crystal  system  functional  remark  result
a-InGaZnO4 at a low density of 4.75 g/cm³  O atom (bonded to 3 In at 2.02 to 2.13 Å), non-defective cell, melt-quench realization 2  r²SCAN with semicore states  such values missed their lab check; a learned potential made the glass  ¹⁷O quadrupole coupling constant (C_Q) 5.95 MHz
SiO2(101) surface (α-cristobalite) bearing 4.9 OH/nm² as single silanols  reaction O-AlEt2* → O-AlHEt* + CH2=CH2 (β-hydride elimination; following O-H* + AlEt3 → O-AlEt2* + C2H6; the grafted Al is bonded to one O and one OH of the surface), surface supercell of 1.63 nm²  r²SCAN+rVV10  not checked against measurements  E_act 2.01 eV; reverse barrier from the adsorbed products 0.52 eV
monoclinic HfO2  Ta-for-Hf substitution (Ta_Hf), charge -1, spin 1, about C1 symmetry, nucleus: O with 2 Hf at 2.00 to 2.07 Å and 1 Ta at 2.11 Å, 2.11 Å from the atom with the most spin  DD-PBE0 on HSE06 geometries  -  isotropic ¹⁷O hyperfine constant A_iso 3.33 MHz; ¹⁷O dipolar hyperfine coupling T (A∥ = a_iso + 2T) -1.73 MHz; ¹⁷O nuclear quadrupole coupling e²Qq/h -1.58 MHz; spin-up minus spin-down electron count in the atom's Voronoi cell 0.085 electrons
H transfer from CH3OH* to Me-amd* to form HMe-amd* and CH3O* on Ru(0001)  HMe-amd: N,N'-dimethylacetamidine, Me-amd: N,N'-dimethylacetamidinate  optB88-vdW//rev-vdW-DF2  not checked against measurements  surface reaction energy ΔE, each adsorbate in its own cell -0.29 eV
a-In–Ga–Zn–O with cation ratio In:Ga:Zn = 2:1:1  O atom (bonded to 2 In and 1 Ga; 3.86 Å from the defect) at interstitial H (charge +1; as a hydroxyl; nearest metals In at 2.4 Å, In at 2.5 Å, Ga at 2.6 Å, In at 2.8 Å and In at 3.0 Å)  LAK on r²SCAN geometries  such values missed their lab check; a learned potential made the glass  ¹⁷O quadrupole coupling constant (C_Q) 4.23 MHz
Si(111) with a full layer of H, one on each top Si atom  etch step (*Si)3SiH + H2O(g) + H2O(g) → (*Si)3Si(OH) + H2(g) + H2O(g) (H2O replacing H, with a second H2O as the proton's relay), cell area 1.15 nm²  r²SCAN+rVV10  -  r(Si-O) at the TS, bond formed 1.78 Å; r(O-H) at the TS, bond formed 1.11 Å; H-H distance at the transition state (a bond that the reaction forms) 1.18 Å; O-H distance at the transition state, a bond that the reaction breaks, shorter of two 1.11 Å; O–H distance at the saddle point, longer of two bonds broken by the reaction 1.34 Å; silicon-hydrogen distance in the transition-state geometry, for the bond that breaks 1.69 Å